Calculated properties

## gas-phase abstraction Al(CH3CH(CH3)O)(CH3)2 + O → Al(CH3CH(CH3)O)(CH2)(CH3) + OH
ωB97X-D3(BJ) results
Hirshfeld partial charge on the Al atom of the first product: 0.58 e
O–H internuclear separation for the new bond in the second-listed product: 0.98 Å
BO_Mayer(O–H) of the new bond in product 2: 0.99
charge on the oxygen centre in the second product by Hirshfeld partitioning: -0.17 e